perovskite SrHfO3 with 1 substitutional W_Hf and 1 V_Sr in 8 formula units, lowest arrangement found, stress-free, space group P1, pseudocubic axes a ≤ b ≤ c
functional: PBEsol on r²SCAN+rVV10 geometries
remark: this method missed its lab check
optical permittivity along a: 4.58
optical permittivity along b: 4.57
optical permittivity along c: 4.63